DFT results

A surface Ta atom (bonded to 5 N, and to Cl and Ta of the adsorbate; 0.5 Å below the adsorbate-free surface's top heavy atom; one of 2 alike) beside intact adsorbed TaCl5 on clean c-TaN(100) with a distorted structure (adsorption density 0.65 nm⁻²) was studied in r2SCAN+rVV10 (remark: the thin slab distorts; the surface is metastable, as it has a lower form), where its shortest bond length Ta-N equals 2.22 Å, its longest bond length Ta-N equals 2.34 Å, its bond length Ta-Cl (to the adsorbate) equals 2.44 Å and its bond length Ta-Ta (to the adsorbate) equals 2.83 Å.